Computed values

According to DD-PBE0, molecular O2 at an interstitial site in a-In-Zn-O (In:Zn atomic ratio 5:1) (at a site beside a void where it rests at charge 0 as a triplet O2 molecule, with O bonded to In at 2.64 Å, and O bonded to In at 2.47 Å) (remark: a learned potential made the glass; not checked against measurements, and a related check on crystals missed; one site in one model; includes a lasting rearrangement of the glass) has a charge-state transition level (0/2-) under the CBM of 0.51 eV and a charge-state transition level (1-/2-) under the CBM of 0.18 eV.
According to HISS, self-trapped holes (a peroxide at charge +2) in amorphous In-Ga-Zn oxide (In:Ga:Zn = 1:3:2) (on atoms within a few Å of an O site at the top of the valence band, originally bonded to Zn at 1.90 Å, Zn at 1.91 Å, In at 2.06 Å) (remark: a learned potential made the glass; not checked against measurements, and a related check on crystals missed; one site in one model) has a charge-state transition level (2+/0) under the CBM of 2.74 eV and a charge-state transition level (2+/0) referenced to the VBM of 1.02 eV.
According to HSE06, substitutional N at the O site in a-InGaZnO with In:Ga:Zn = 1:4:1 (site: O, original bonds: O–Ga 1.81 Å, O–Ga 1.91 Å, O–In 2.12 Å) (remark: a learned potential made the glass; not checked against measurements, and a related check on crystals missed; the RPA puts such levels lower in energy; one site in one model) has a charge-state transition level (1+/1-) under the CBM of 1.07 eV.
According to DD-PBE0, the N_O defect in melt-quenched amorphous InGaZnO4 (quench rate: 270 K/ps) (O site with Ga–O = 1.88 Å, In–O = 2.08, 2.36 Å and Zn–O = 2.28 Å before defect formation) (remark: a learned potential made the glass; not checked against measurements, and a related check on crystals missed; a single hole may be bound too weakly; one site in one model; includes a lasting rearrangement of the glass) has a donor ionization energy (1+/0) of 1.68 eV and a charge-state transition level (1+/0) referenced to the VBM of 1.89 eV.
At the HSE06 level, a-Ga-Zn-O (Ga:Zn = 5:1) containing an H_i defect (number of atoms: 174, sample index: 8) (remark: a learned potential made the glass; not checked against measurements; the RPA puts such levels lower in energy) shows a depth of the (+1/-1) level below the conduction band edge with each charge state at its most stable site and only the hydride counted at -1 of -0.25 eV and a depth of the thermodynamic transition level ε(+1/-1) below the CBM, using the most stable site for each charge of -0.16 eV.
At the HSE06 level, F-doped amorphous In-Zn-O (one F_O, In:Zn = 1:1) (nearest neighbors of the original O atom: Zn (1.96 Å), In (2.09 Å), In (2.14 Å), Zn (2.22 Å)) (remark: a learned potential made the glass; not checked against measurements; one site in one model; includes a lasting rearrangement of the glass) shows a charge-state transition level (1+/1-) under the CBM of -1.28 eV.
At the r2SCAN level, an O vacancy in amorphous In-Ga-Zn oxide (In:Ga:Zn = 1:1:4) (156-atom sample no. 2) (remark: a learned potential made the glass; not checked against measurements; the RPA puts such levels lower in energy; corrected for the glass's own relaxation) shows a depth of the thermodynamic transition level ε(+2/0) below the CBM, using the most stable site for each charge of -0.53 eV.
According to DD-PBE0, N on O's site in amorphous In-Ga-Zn oxide (In:Ga:Zn = 5:1:3) (at an O site originally bonded to Ga at 1.88 Å, In at 2.16 Å, In at 2.18 Å, In at 2.23 Å) (remark: a learned potential made the glass; not checked against measurements, and a related check on crystals missed; one site in one model) has a charge-state transition level (1+/1-) under the CBM of 0.76 eV and a charge-state transition level (1+/1-) referenced to the VBM of 2.02 eV.
At the DD-PBE0 level, substitutional N at the O site in a-InGaZnO with In:Ga:Zn = 1:2:1 (O site originally coordinated by Ga (1.84 Å), Zn (1.92 Å) and In (2.10 Å)) (remark: a learned potential made the glass; not checked against measurements, and a related check on crystals missed; one site in one model; includes a lasting rearrangement of the glass) shows a charge-state transition level (1+/1-) under the CBM of 1.55 eV and a charge-state transition level (1+/1-) referenced to the VBM of 2.33 eV.
At the r2SCAN level, substitutional F at the O site in a-InGaZnO with In:Ga:Zn = 4:1:1 (in place of an O atom that was bonded to four In atoms at 2.05, 2.18, 2.26 and 2.46 Å) (remark: a learned potential made the glass; not checked against measurements; one site in one model; in a larger cell the conduction band may take its electrons) shows a charge-state transition level (1+/1-) under the CBM of -1.24 eV.
According to HSE06, N_O in a-In2O3 (In–O bond distances of 2.09, 2.10 and 2.17 Å at this oxygen site before the defect is introduced) (remark: a learned potential made the glass; not checked against measurements, and a related check on crystals missed; the RPA puts such levels lower in energy; one site in one model) has a charge-state transition level (1+/1-) under the CBM of 0.35 eV.
According to HSE06 (relaxed in HSE06), an O vacancy in amorphous In-Ga oxide (In:Ga = 1:5) (180-atom sample no. 6) (remark: a learned potential made the glass; not checked against measurements; the RPA puts such levels lower in energy; corrected for the glass's own relaxation) has a depth of the thermodynamic transition level ε(+2/0) below the CBM, using the most stable site for each charge of 0.25 eV.